Simulation summary

compound, space group, case, theory, result
Ba3Zn3AsP2H3, "R3, rhombohedral", -, r²SCAN, density 5.214 g/cm³; mean distance to the nearest neighbour 2.115 Å; lattice constant a 7.377 Å; lattice constant c 15.16 Å; mean distance from the Zn site to its first shell of neighbours 1.720 Å
Cs2LaAgBr6, Fm-3m, -, HSE06, density 4.235 g/cm³; mean distance to the nearest neighbour 3.125 Å; lattice constant a 11.59 Å; mean distance from the La site to its 6 nearest neighbours 2.916 Å
Ca3SnS4, "P4/mmm, tetragonal", at 6 gigapascals, HSE06, density 3.511 g/cm³; mean distance to the nearest neighbour 2.775 Å; mean distance from the Ca site to its first shell of neighbours 3.074 Å
K3AgBr3I, "Cm, monoclinic", -, r²SCAN, density 3.406 g/cm³; mean distance to the nearest neighbour 2.964 Å; lattice constant a 9.530 Å; lattice constant b 9.539 Å; lattice constant c 7.845 Å; β of the conventional cell 126.0 °